1. Ge3C in R-3m, on the lattice of Si3C: DFT (r2SCAN) (remark: without LO-TO splitting) highest zone-center phonon frequency 743 cm-1
2. Ba-Cu-In compound BaCuIn5 in No. 123: WC density of states within about 0.2 eV of the Fermi level 0.490 states/eV per atom
3. Hf-Nb-Mo compound HfNbMo6 in No. 123: rev-vdW-DF2 volume 16.3 Å³/atom
4. TiZrSn2Sb2 (titanium zirconium tin antimonide) in No. 99: DFT (r2SCAN) (remark: without LO-TO splitting) highest zone-center phonon frequency 224 cm-1
5. ZnPd2Cu in Fm-3m: hybrid DFT (HSE06) density of states within about 0.2 eV of the Fermi level 0.122 states/eV per atom
6. Zr2N (zirconium nitride) in No. 136: hybrid DFT (HSE06) density of states within about 0.2 eV of the Fermi level 0.369 states/eV per atom
7. ZrHgTe2 (zirconium mercury telluride) in No. 166: DFT-PBEsol formation energy -0.63 eV/atom
8. beta-BeO, +2% biaxial strain in the (110) plane, other dimensions held: CAM-B3LYP computed band gap 12.14 eV; vs experimental value: unstrained BeO (P63mc): band gap = 10.6 eV
9. hexagonal CrSi2: hybrid DFT (HSE06) lowest optical phonon at the zone centre (negative if imaginary) 220.4 cm⁻¹
10. GeClBr in No. 62, on the lattice of GeClI: r2SCAN+rVV10 lowest optical phonon at the zone centre (negative if imaginary) 21.60 cm⁻¹
11. PbTi2SnO6 (lead titanium tin oxide) in No. 38, +1.2% biaxial strain in the (001) plane: DFT (r2SCAN) (remark: without LO-TO splitting) highest zone-center phonon frequency 835 cm-1
12. Pb2GeSe2Te in P3m1, on the lattice of Pb2SnSe2Te: hybrid DFT (HSE06) computed smallest direct gap 1.141 eV
13. Hf6VMoSi4 (hafnium vanadium molybdenum silicide) in No. 12: optB88-vdW (remark: doubtful: it includes the strain energy of another functional's geometry) formation energy -0.41 eV/atom
14. Rb2ZrClI3Br2 in Cm: DFT-PBEsol formation energy -1.64 eV/atom
15. InGa2AsSb2 in P3m1, -3.6% biaxial strain in the (0001) plane: v2-sregTM density of states within about 0.2 eV of the Fermi level 0.085 states/eV per atom
16. Ta-Ag compound Ta2Ag in No. 139: BEEF-vdW lowest optical phonon at the zone centre (negative if imaginary) 82.56 cm⁻¹